orthorhombic CsPbBr3 (space group Pnma), interstitial H by the study of a defect (r²SCAN+rVV10, against HSE06's band edges) => defect formation energy E<sub>f</sub> (E<sub>F</sub> at midgap, most favorable chemical potentials) 2.11 eV
ZnBeSe<sub>2</sub> (space group Pna2<sub>1</sub>), Li<sub>i</sub> by the study of a defect (r²SCAN+rVV10, against HSE06's band edges) => defect formation energy E<sub>f</sub> (E<sub>F</sub> at midgap, most favorable chemical potentials) 1.19 eV
Tl<sub>2</sub>CO<sub>3</sub> (space group C2/m), H<sub>i</sub> by the study of a defect (r²SCAN+rVV10, against HSE06's band edges) => defect formation energy E<sub>f</sub> (E<sub>F</sub> at midgap, most favorable chemical potentials) 0.48 eV
ScRhV<sub>2</sub>O<sub>8</sub> (space group C2/m), N<sub>O</sub> by the study of a defect (r²SCAN, against HSE06's band edges) => defect formation energy E<sub>f</sub> (E<sub>F</sub> at midgap, most favorable chemical potentials) 3.38 eV, acceptor-related emission peak energy 1.36 eV, classical carrier capture barrier ΔE<sub>b</sub> 1.05 eV
OsZn<sub>2</sub>H<sub>6</sub> (space group P2<sub>1</sub>/c), H<sub>i</sub> by the study of a defect (r²SCAN, against HSE06's band edges) => defect formation energy E<sub>f</sub> (E<sub>F</sub> at midgap, most favorable chemical potentials) 0.31 eV
BiSb<sub>3</sub>Se<sub>6</sub> (space group Pmc2<sub>1</sub>), H<sub>i</sub> by the study of a defect (r²SCAN+rVV10, against HSE06's band edges) => defect formation energy E<sub>f</sub> (E<sub>F</sub> at midgap, most favorable chemical potentials) 0.98 eV
CsAgAu<sub>2</sub>S<sub>2</sub> (space group C2/m), H<sub>i</sub> by the study of a defect (r²SCAN+rVV10, against HSE06's band edges) => defect formation energy E<sub>f</sub> (E<sub>F</sub> at midgap, most favorable chemical potentials) 2.02 eV, ΔE<sub>form</sub>(H_i, q = +1) at the VBM 1.00 eV
Na<sub>2</sub>SnS<sub>2</sub> (space group Pnma), H<sub>i</sub> by the study of a defect (r²SCAN+rVV10, against HSE06's band edges) => defect formation energy E<sub>f</sub> (E<sub>F</sub> at midgap, most favorable chemical potentials) 1.35 eV
Li<sub>2</sub>SiTe<sub>3</sub> (space group Cmc2<sub>1</sub>), Sb<sub>Te</sub> by the study of a defect (r²SCAN+rVV10, against HSE06's band edges) => defect formation energy E<sub>f</sub> (E<sub>F</sub> at midgap, most favorable chemical potentials) 1.55 eV
BaSrScAlPo<sub>5</sub> (space group Cmc2<sub>1</sub>), H<sub>i</sub> by the study of a defect (r²SCAN+rVV10, against HSE06's band edges) => defect formation energy E<sub>f</sub> (E<sub>F</sub> at midgap, most favorable chemical potentials) 1.70 eV, ΔE<sub>form</sub>(H_i, q = +1) at the VBM 1.21 eV
W<sub>2</sub>SCl<sub>2</sub> (space group Cmcm), H<sub>i</sub> by the study of a defect (r²SCAN+rVV10, against HSE06's band edges) => defect formation energy E<sub>f</sub> (E<sub>F</sub> at midgap, most favorable chemical potentials) 1.67 eV, ΔE<sub>form</sub>(H_i, q = +1) at the VBM 1.63 eV
NaB<sub>5</sub>C (space group P4mm), H<sub>i</sub> by the study of a defect (r²SCAN, against HSE06's band edges) => defect formation energy E<sub>f</sub> (E<sub>F</sub> at midgap, most favorable chemical potentials) 2.43 eV
Y<sub>2</sub>MgSe<sub>4</sub> (space group Fd-3m), As<sub>Se</sub> by the study of a defect (r²SCAN, against HSE06's band edges) => defect formation energy E<sub>f</sub> (E<sub>F</sub> at midgap, most favorable chemical potentials) 1.60 eV
PbCuBr<sub>3</sub> (space group Cmcm), H<sub>i</sub> by the study of a defect (r²SCAN+rVV10, against HSE06's band edges) => defect formation energy E<sub>f</sub> (E<sub>F</sub> at midgap, most favorable chemical potentials) 1.66 eV
ThSnTe<sub>3</sub> (space group Pnma), In<sub>Sn</sub> by the study of a defect (r²SCAN+rVV10, against HSE06's band edges) => defect formation energy E<sub>f</sub> (E<sub>F</sub> at midgap, most favorable chemical potentials) 0.38 eV, peak emission energy E<sub>em</sub> 0.83 eV, classical carrier capture barrier ΔE<sub>b</sub> 0.71 eV
Li<sub>5</sub>SiN<sub>3</sub> (space group C222<sub>1</sub>), C<sub>N</sub> by the study of a defect (r²SCAN, against HSE06's band edges) => defect formation energy E<sub>f</sub> (E<sub>F</sub> at midgap, most favorable chemical potentials) 1.34 eV